When an O atom (bonded to 4 In; 3.48 Å from the defect) at an O vacancy holding one H (charge -1; as H on metal; the missing O was bonded to 1 In, 1 Ga and 1 Zn; nearest metals Ga at 1.8 Å, Zn at 2.1 Å, In at 2.7 Å, In at 3.0 Å and Zn at 3.0 Å) in amorphous In-Ga-Zn oxide (In:Ga:Zn = 5:1:6) is calculated with r2SCAN (remark: such values missed their lab check; a learned potential made the glass; it may ionize in a larger cell; metals trap two of the electrons, and in HSE06 such forms are almost never as stable as charge +1; includes a lasting rearrangement of the glass), the ¹⁷O quadrupolar coupling constant C_Q is 4.52 MHz and the EFG tensor asymmetry is 0.35.